With DFT (PBEsol), we obtain for orthorhombic PdSi(010) (3.4 Å film) a workfunction of 4.6 eV.

Calculations on YCuAs₂(100) [No. 129] (5.8 Å film) with DFT (PBE) yield a workfunction of 4.2 eV.

With DFT (PBE), we obtain for dhcp Al(101̄0) (4.9 Å film) a workfunction of 4.2 eV. In the lab, Al (Fm-3m) shows a work function of 4.1 eV (gate electrode metal).

With AM05, we obtain for CoNiGeSi(010) [No. 26] (11.8 Å film) a workfunction of 4.0 eV.

Calculations on CrWB₂(010) [No. 38] (7.6 Å film) with DFT (PBE) (remark: doubtful) yield a workfunction of 4.6 eV.

Calculations on the (001) surface of Cd2P3I [C2/c] (14.7 Å film) with DFT (PBEsol) yield a workfunction of 4.9 eV.

With DFT (PBEsol), we obtain for α-Ta(110) (13.9 Å film) a workfunction of 4.8 eV. As measured, it has a work function of 4.8 eV (single crystal, (110) face, linear temperature fit extrapolated to 0 K, thermionic emission).

Calculations on Cu₂NiSn(010) [No. 11] (8.6 Å film) with AM05 yield a workfunction of 4.5 eV.